Calculated properties

| formula | space group | case | theory | result |
|---|---|---|---|---|
| tetragonal CsAgCl$_2$ | - | - | r2SCAN meta-GGA | minimum optical phonon frequency ω$_{min}$ at the Γ point (imaginary modes negative) 29.36 cm⁻¹; orientationally averaged electronic relative permittivity ε$_r$,∞ 2.982; zero-frequency electronic refractive index (directional average) 1.727; birefringence Δn (n$_e$ − n$_o$) -0.033 |
| LuScS$_2$F$_2$ | Imma | - | HSE06 hybrid DFT | formation enthalpy -3.00 eV per atom |
| CuSnBi | F-43m | - | DFT-LDA | volume per atom 23.2 Å³/atom |
| AcCuOTe | P4/nmm | +2% biaxial strain in the (001) plane | DD-RSH-CAM | calculated band gap E$_g$ 2.61 eV |
| KYTe$_2$ | R$\bar{3}$m | - | PET-OMAD-S (machine-learned potential) | Debye temperature Θ$_D$ from the average sound velocity 199.4 K |
| zinc-blende InSb | - | +2.4% uniaxial strain along [001], other dimensions held | WC | elastic strain energy 3.174 meV/atom; uniaxial stress (tension positive) 1.424 GPa |
| Zr$_4$Ta$_4$Al$_3$Ga | Amm2 | - | r2SCAN meta-GGA | volume per atom 19.3 Å³/atom |
| Pd5Ag | P4/mmm | - | r2SCAN meta-GGA | N(E) within ~0.2 eV of E$_F$ 1.594 states/eV per atom |